DFT results

## CoRuSi2 (No. 4)
DFT (PBE) results
density of electronic states g(E) within roughly 0.2 eV on either side of the Fermi level: 0.416 states/eV per atom
spin polarization ratio near the Fermi energy: -17.10 %
max. atomic spin moment ms: 0.735 μ_B

## GeIrPtSi (No. 6), -1.5% biaxial strain in the (001) plane, indexed on the ordered cell
DFT (LDA) results
density of electronic states g(E) within roughly 0.4 eV on either side of the Fermi level: 0.185 states/eV per atom

## (0001)-oriented Co2Ru surface (No. 164), t_film = 6.2 Å
DFT (PBE) results
nearest-neighbor distance averaged over all atoms: 2.542 angstrom
separation of the film's two opposite outermost atomic planes: 4.111 angstrom
shortest interatomic contact: 2.542 angstrom

## HfSiO4 (Cmmm), (010) surface, 13.0 Å film
HSE06@PBE results
calculated Eg^dir: 3.418 eV